Calculated properties

## (100) orthorhombic tungstia surface (P2_12_12_1), top layer W, then O
r²SCAN results
vertical relaxation of surface tungsten (negative towards the centre of the slab): -0.89 Å